DFT results

beta-Si3N4 (P63/m, #176), phosphorus-vacancy pair (P(Si)–v(N)), q = -3, S = 1/2, 3-fold coordinated N site with a mean Si–N distance of 1.74 Å, approximate Cs symmetry; DD-PBE0 on HSE06 geometries (remark: its atoms moved far from the named sites); net spin on all the N atoms 0.32 electrons; net spin on all the P atoms 0.56 electrons; net spin on all the Si atoms 0.13 electrons